First-principles data

HSE06 on r2SCAN geometries predicts that a Ga atom (bonded to 4 O; 3.50 Å from the defect) at an O vacancy holding two H (charge 0; as two H on metals; the missing O was bonded to 2 Ga and 1 Zn; nearest metals Ga at 1.8 Å, Ga at 2.4 Å, Zn at 2.6 Å, Ga at 3.0 Å and Ga at 3.6 Å) in non-crystalline In–Ga–Zn oxide with [In]:[Ga]:[Zn] = 1:4:1 (remark: such values missed their lab check; a learned potential made the glass; includes a lasting rearrangement of the glass) has a ⁷¹Ga quadrupole coupling constant (C_Q) of 9.6 MHz.
DFT (r2SCAN) gives a Ga atom (bonded to 4 O; 3.05 Å from the defect) at an O vacancy (charge +2; the missing O was bonded to 4 Zn; nearest metals Zn at 1.8 Å, Zn at 2.1 Å, Zn at 2.4 Å, Zn at 2.5 Å and Ga at 3.0 Å) in a-GaZnO (Ga:Zn = 1:1) (remark: such values missed their lab check; a learned potential made the glass) a ⁷¹Ga quadrupole coupling constant (C_Q) of -10.8 MHz and an asymmetry ηQ of the quadrupole coupling tensor of 0.30.
LAK on r2SCAN geometries gives a Ga atom (bonded to 4 O; 3.11 Å from the defect) at interstitial H (charge -1; as a hydroxyl; nearest metals Zn at 2.3 Å, Zn at 2.4 Å, Ga at 2.6 Å, Zn at 2.8 Å and Ga at 3.1 Å) in amorphous In-Ga-Zn oxide (In:Ga:Zn = 1:2:1) (remark: such values missed their lab check; a learned potential made the glass; metals trap two of the electrons, and in HSE06 such forms are almost never as stable as charge +1; the sign means little, as η is near 1) a ⁷¹Ga quadrupole coupling constant (C_Q) of 11.2 MHz.
HSE06 on r2SCAN geometries gives a Ga atom (bonded to 6 O at 1.93 to 2.17 Å) in a-GaZnO (Ga:Zn = 2:1) (non-defective cell, melt-quench realization 6) (remark: such values missed their lab check; a learned potential made the glass) a ⁷¹Ga quadrupole coupling constant (C_Q) of 21.5 MHz.
DFT (r2SCAN) gives a Ga atom (bonded to 6 O at 1.89 to 2.12 Å) in a-GaZnO (Ga:Zn = 5:1) (non-defective cell, melt-quench realization 8) (remark: such values missed their lab check; a learned potential made the glass; the sign means little, as η is near 1) a ⁷¹Ga quadrupole coupling constant (C_Q) of -16.5 MHz and an asymmetry ηQ of the quadrupole coupling tensor of 0.97.
HSE06 on r2SCAN geometries gives a Ga atom (bonded to 5 O; 3.68 Å from the defect) at an O vacancy holding two H (charge 0; as two H on metals; the missing O was bonded to 3 In and 1 Zn; nearest metals In at 2.0 Å, In at 2.1 Å, Zn at 2.5 Å, In at 2.6 Å and Zn at 3.2 Å) in non-crystalline In–Ga–Zn oxide with [In]:[Ga]:[Zn] = 2:1:3 (remark: such values missed their lab check; a learned potential made the glass; the sign means little, as η is near 1) a ⁷¹Ga quadrupole coupling constant (C_Q) of 9.1 MHz.
LAK on r2SCAN geometries predicts that a Ga atom (bonded to 4 O; 3.25 Å from the defect) at interstitial H (charge +1; as a hydroxyl; nearest metals Ga at 2.4 Å, Ga at 2.7 Å, Ga at 3.1 Å, Ga at 3.3 Å and Ga at 3.3 Å) in amorphous Ga2O3 (remark: such values missed their lab check; a learned potential made the glass) has a ⁷¹Ga quadrupole coupling constant (C_Q) of 25.3 MHz.
LAK on r2SCAN geometries predicts that a Ga atom (bonded to 4 O; 3.13 Å from the defect) at interstitial H (charge -1; as a hydroxyl; nearest metals Ga at 2.6 Å, Ga at 2.7 Å, Ga at 2.8 Å, Ga at 2.9 Å and Ga at 3.0 Å) in a-InGaO (In:Ga = 1:5) (remark: such values missed their lab check; a learned potential made the glass; metals trap two of the electrons, and in HSE06 such forms are almost never as stable as charge +1; includes a lasting rearrangement of the glass) has a ⁷¹Ga quadrupole coupling constant (C_Q) of 15.3 MHz.
HSE06 on r2SCAN geometries predicts that a Ga atom (neighbours O at 1.80, 1.85, 1.85 and 1.86 Å; nearest metal In at 2.98 Å; 3.42 Å from the defect) at an O vacancy (charge +2; the missing O was bonded to 2 Ga and 1 Zn; nearest metals Ga at 1.7 Å, Ga at 2.3 Å, Zn at 2.5 Å, Ga at 3.4 Å and Zn at 3.7 Å) in non-crystalline In–Ga–Zn oxide with [In]:[Ga]:[Zn] = 2:3:1 (remark: such values missed their lab check; a learned potential made the glass; includes a lasting rearrangement of the glass) has a ⁷¹Ga quadrupole coupling constant (C_Q) of -13.7 MHz and an asymmetry ηQ of the quadrupole coupling tensor of 0.44.
DFT (r2SCAN) predicts that a Ga atom (bonded to 4 O; 2.95 Å from the defect) at an O vacancy holding two H (charge +2; as one H on metal and a hydroxyl; the missing O was bonded to 3 Ga; nearest metals Ga at 2.0 Å, Ga at 2.1 Å, Ga at 2.3 Å, Ga at 2.8 Å and Ga at 3.1 Å) in a-InGaO (In:Ga = 1:2) (remark: such values missed their lab check; a learned potential made the glass; the sign means little, as η is near 1) has a ⁷¹Ga quadrupole coupling constant (C_Q) of -18.4 MHz and an asymmetry ηQ of the quadrupole coupling tensor of 1.
LAK on r2SCAN geometries predicts that a Ga atom (bonded to 4 O; 3.96 Å from the defect) at interstitial H (charge +1; as a hydroxyl; nearest metals Ga at 2.2 Å, In at 2.6 Å, In at 2.6 Å, In at 2.7 Å and In at 2.7 Å) in a-InGaO (In:Ga = 3:1) (remark: such values missed their lab check; a learned potential made the glass) has a ⁷¹Ga quadrupole coupling constant (C_Q) of -14.4 MHz.
HSE06 on r2SCAN geometries gives a Ga atom (bonded to 5 O; 2.47 Å from the defect) at interstitial H (charge +1; as a hydroxyl; nearest metals Ga at 2.2 Å, Ga at 2.5 Å, In at 2.7 Å, In at 2.8 Å and Ga at 2.8 Å) in amorphous In-Ga oxide (In:Ga = 2:1) (remark: such values missed their lab check; a learned potential made the glass) a ⁷¹Ga quadrupole coupling constant (C_Q) of 21.2 MHz.
LAK on r2SCAN geometries predicts that a Ga atom (with a share of the trapped electrons; neighbours O at 1.85, 1.95, 1.95 and 2.12 Å; nearest metal In at 2.74 Å; 1.94 Å from the defect) at an O vacancy with one H 2.4 Å away (charge -1; as H on metal; the missing O was bonded to 2 In, 1 Ga and 1 Zn; the metals nearest to the vacant site are In at 1.7 Å, Ga at 1.9 Å, Zn at 2.3 Å, In at 2.6 Å and Zn at 3.4 Å) in non-crystalline In–Ga–Zn oxide with [In]:[Ga]:[Zn] = 1:3:6 (remark: such values missed their lab check; a learned potential made the glass; it may ionize in a larger cell; metals trap two of the electrons, and in HSE06 such forms are almost never as stable as charge +1) has a ⁷¹Ga quadrupole coupling constant (C_Q) of -11.8 MHz and an asymmetry ηQ of the quadrupole coupling tensor of 0.30.
DFT (r2SCAN) gives a Ga atom (bonded to 4 O at 1.84 to 1.90 Å) in amorphous Ga-Zn oxide (Ga:Zn = 1:2) (defect-free, quenched sample 6) (remark: such values missed their lab check; a learned potential made the glass) a ⁷¹Ga quadrupole coupling constant (C_Q) of 17.8 MHz and an asymmetry ηQ of the quadrupole coupling tensor of 0.66.
HSE06 on r2SCAN geometries gives a Ga atom (bonded to 5 O at 1.87 to 2.02 Å) in a-InGaO (In:Ga = 1:1) (non-defective cell, melt-quench realization 8) (remark: such values missed their lab check; a learned potential made the glass) a ⁷¹Ga quadrupole coupling constant (C_Q) of 16.1 MHz.